Computed values

Formula; Symmetry; Case; Method; Remark; Result
anatase TiO2; I41/amd; Y at the Ti position (Y_Ti); DD-RSH-CAM; "a charge may not be stable; this method missed its lab check"; "transition level ε(2+/+) measured from the VBM 1.51 eV; transition level ε(2+/+) measured down from the CBM 3.15 eV; transition level ε(+/0) measured from the VBM 1.52 eV; donor ionization energy (+/0) 3.14 eV"
ZrSiO4; I41/amd; Bi on Si's site; r2SCAN with HSE06 band edges; "spin-orbit coupling matters here, and is left out; the host's gap may be too narrow; this method missed its lab check"; "transition level ε(+/0) measured from the VBM 2.28 eV; donor ionization energy (+/0) 4.17 eV; acceptor ionization energy (0/-) 2.82 eV; transition level ε(0/-) measured down from the CBM 3.63 eV"
adsorbed N atom (N_ad) on free-standing monolayer 1T-SnSe2; -; -; r2SCAN+rVV10 + SOC; "depends on the cell's size; the same atoms are lower as another defect; such values missed their lab check"; "acceptor ionization energy (0/-) 1.03 eV; transition level ε(0/-) measured down from the CBM 0.05 eV; position of the 0/-1 defect transition level relative to E_vac -5.26 eV"
tetragonal SrTiO3; I4/mcm; Zn at the Ti position (Zn_Ti), net spin 0 μB at charge 0 and 1 μB at charge -1; DD-r2SCAN; "one charge is never the lowest (negative U); depends on the cell's size; may include a distortion of the host itself"; "acceptor ionization energy (0/-) 1.18 eV; transition level ε(0/-) measured down from the CBM 2.57 eV"
2H-MoTe2; -; Cu at the Mo position (Cu_Mo); r2SCAN+rVV10 with HSE06 band edges; "less sure for a partly filled d or f shell; a charge may not be stable; this method missed its lab check"; "acceptor ionization energy (0/-) 0.73 eV; transition level ε(0/-) measured down from the CBM 0.46 eV; transition level ε(-/2-) measured from the VBM 0.85 eV; transition level ε(-/2-) measured down from the CBM 0.33 eV"
wurtzite AlN; P63mc; C on N's site next to a vacancy of Al, net spin 1 μB at charge -1 and 0 μB at charge -2; r2SCAN; "one charge is never the lowest (negative U); this method missed its lab check"; "transition level ε(-/2-) measured from the VBM 1.91 eV; transition level ε(-/2-) measured down from the CBM 2.99 eV"
zinc-blende ZnS; -; S-on-Zn antisite defect (S_Zn), net spin 0 μB at charge +2 and 1 μB at charge +1; HISS; "the spin is unsure; this method missed its lab check"; "transition level ε(2+/+) measured from the VBM 0.56 eV; transition level ε(2+/+) measured down from the CBM 3.36 eV"
Os-for-Pd substitution in suspended single-layer penta-PdSe2; -; -; HSE06; such values missed their lab check; "transition level ε(+/0) measured from the VBM -0.03 eV; donor ionization energy (+/0) 2.24 eV; position of the +1/0 defect transition level relative to E_vac -6.00 eV; acceptor ionization energy (0/-) 1.75 eV; transition level ε(0/-) measured down from the CBM 0.47 eV; position of the 0/-1 defect transition level relative to E_vac -4.23 eV"
HfZrO4; P21; Mn on Zr's site, an ordered alloy; DD-RSH-CAM; "less sure for a partly filled d or f shell; a charge may not be stable; the carriers may be the host's own; this method missed its lab check"; "transition level ε(2-/3-) measured from the VBM 6.50 eV; transition level ε(2-/3-) measured down from the CBM 0.22 eV"
zinc-blende GaSb; F-43m; Bi on Ga's site; G0W0@r2SCAN + r2SCAN+rVV10 relaxation energies; "an unsure finite-size correction; spin-orbit coupling matters here, and is left out; a charge may not be stable; not converged with the cell's size; not checked against measurements"; transition level ε(2+/+) measured from the VBM 0.10 eV
sapphire (Al2O3); -; C interstitial defect (C_i), in its lowest form at each charge; HSE06; "a doubtful state; not checked against measurements"; "acceptor ionization energy (0/-) 4.90 eV; pressure dependence of the (0/-1) level above EV, d(ET − EV)/dP 7 meV/GPa; pressure coefficient of the depth of the (0/-1) charge transition level below the conduction band edge 44 meV/GPa"
monoclinic ZrO2; P21/c; La on Zr's site next to Y on Zr's site, in its lowest form at each charge; HSE06; "the pair may not be bound; its two charges lie on unlike sites or axes; not checked against measurements"; "transition level ε(0/2-) measured from the VBM 1.11 eV; pressure dependence of the (0/-2) level above EV, d(ET − EV)/dP 4 meV/GPa; pressure coefficient of the depth of the (0/-2) charge transition level below the conduction band edge -8 meV/GPa"